Simulation summary

- AlN (aluminum nitride), aluminum-site osmium, net spin 1 μB at charge 0 and 2 μB at charge -1: HISS (remark: such values missed their lab check) vertical emission energy for radiative electron capture at charge state 0 1.56 eV, vertical optical ionization energy, electron to the conduction band, initial charge state -1 3.09 eV, vertical emission energy for radiative capture of a hole by the defect in charge state -1 3.53 eV, optical ionization energy (vertical) for hole detrapping from charge 0 5.05 eV
- AlAs (aluminum arsenide), beryllium–tellurium defect pair (Be(Al)–Te(As)), charge 0: r²SCAN (remark: such values missed their lab check; one k-point can split like atoms by about 0.3 eV) As 3d binding-energy shift from the defect-free crystal in the initial-state approximation (average of 3 atoms 2.9 Å from the defect center) -0.24 eV
- a shorted capacitor of polar (Pca21) HfO2 (001) between Ti-ended TiN(111) electrodes, 8 cation planes thick, rock-salt TiN strained to fit the film, abrupt single-domain model, polarization counted from cubic fluorite, with 1/2 O removed for each outermost cation at its top interface, at the bottom electrode: r2SCAN+rVV10 (remark: this method missed its lab check; includes any change in the interface's bonding) effective screening length λ_eff -0.022 Å
- α-cristobalite SiO2(101) with a single-silanol density of 4.9 nm⁻², band of the Hf-O stretch of OH bonded to Ga and Hf (mixed with the skeletal bend at Ga bonded to two C and two O; one mode per cell) at the reacting site after the step Hf-O-H* + GaMe3 → Hf-O-GaMe2* + CH4 (earlier: HfCl4 binds at O-H and loses Cl as HCl, then H2O replaces the grafted group's Cl with OH, releasing HCl (three times)), 1.6 nm² cell: PBEsol (remark: not checked against measurements; the product may have lower forms) surface-normal component of the infrared intensity per cell 5.5 km/mol
- pristine monoclinic HfO2(-111), etch step *OH + *OH → *O + H2O(g) (H2O forming from OH and a neighbouring OH; once the site has reacted with 2 HF), 1.31 nm² cell: RPBE//r2SCAN+rVV10 (remark: not checked against measurements; a higher saddle may lie on the way; the initial surface may have a lower form; the reference surface relaxed to a lower form; the saddle covers only a later part of the step) forward activation energy 1.43 eV
- bare Pt(111) surface, O atom (in CO; bonded to C; one of 2 alike) of the adsorbed product of the step Co(C5H5)(CO)* → Co(C5H5)* + CO* (earlier: CoCp(CO)2 dissociates at its bond to CO), coverage 0.94 per nm²: RPBE ΔSCF on r2SCAN+rVV10 geometries (remark: not checked against measurements; the program warned about the relaxation's electronic state; the product may have lower forms) E_B(O 1s) plus adsorbate-free surface work function, minus E_B of O bonded to C in gaseous CoCp(CO)2 -2.92 eV
- gaseous FCO, name: fluoroformyl radical: G0W0@ωB97X-D3(BJ)//ωB97X-D3(BJ) (remark: not checked against measurements) E_B of occupied level 1 (numbered from the HOMO, degenerate levels grouped) 11.3 eV, E_B of occupied level 2 (numbered from the HOMO, degenerate levels grouped) 14.6 eV, E_B of occupied level 3 (numbered from the HOMO, degenerate levels grouped) 15.4 eV, E_B of occupied level 4 (numbered from the HOMO, degenerate levels grouped) 18.0 eV, E_B of occupied level 5 (numbered from the HOMO, degenerate levels grouped) 18.3 eV, E_B of occupied level 6 (numbered from the HOMO, degenerate levels grouped) 18.6 eV
- gas-phase ion-pair formation e⁻ + MgCp(tBu) → Mg(tBu)⁺ + Cp⁻ + e⁻: r2SCAN-D4//ωB97X-D3(BJ) (remark: not checked against measurements) thermochemical reaction threshold ΔE(0 K) 8.00 eV